{"compound": "H added to a Ga vacancy near the interface of amorphous HfO2 on amorphous InGa3Zn2O8", "system": "at a depth of 3.0 Å in amorphous InGa3Zn2O8 from interface 1", "method": "r²SCAN", "remark": "one site in one model; shallow levels aren't counted; the passivant doesn't stay bonded at the defect; includes a wider rearrangement of the stack; its depth differs with its charge", "stable charge state at the a-InGa3Zn2O8 VBM [e]": 1, "equilibrium charge state at EF = EC in a-InGa3Zn2O8 [e]": -2}
{"compound": "H added to a Ga vacancy near the interface of amorphous Al2O3 on amorphous InGa3Zn2O8", "system": "at a depth of 2.2 Å in amorphous InGa3Zn2O8 from interface 1", "method": "HSE", "remark": "one site in one model; shallow levels aren't counted; the defect moves or rebonds away from this site; includes a wider rearrangement of the stack", "stable charge state at the a-InGa3Zn2O8 VBM [e]": 2, "equilibrium charge state at EF = EC in a-InGa3Zn2O8 [e]": -2}